Calculated properties

Within r2SCAN, Cr diffusing interstitially in VN (vanadium nitride) [P-6m2, hexagonal] is found to have a q_Bader(Cr) at the transition state of 0.81 e, a Cr magnetic moment at the saddle point of 0.37 μB, a saddle-point relaxation volume of 17.4 Å^3, a nearest chromium-nitrogen distance at the transition state of 1.75 angstrom and a nearest chromium-vanadium distance at the transition state of 1.76 angstrom.
Within r2SCAN, the point defect Cr_i in CNTi2 [I41/amd, tetragonal] (alloy with an ordered atomic arrangement) is found to have a partial charge on chromium from Bader analysis of 0.82 e, a Cr site moment, m(Cr) of 0 μB, a defect relaxation volume of 17.5 Å^3, a d_min(Cr-N) of 1.82 angstrom, a d_min(Cr-C) of 1.83 angstrom and a d_min(Cr-Ti) of 1.90 angstrom.
Cr migration by the interstitial mechanism in ZrSi2 [Cmcm] (axes c < a < b) was studied in r2SCAN, where its q_Bader(Cr) at the transition state equals 0.31 e, its Cr magnetic moment at the saddle point equals 2.90 μB, its saddle-point relaxation volume equals 17.3 Å^3, its nearest chromium-silicon distance at the transition state equals 2.33 angstrom and its nearest chromium-zirconium distance at the transition state equals 2.71 angstrom.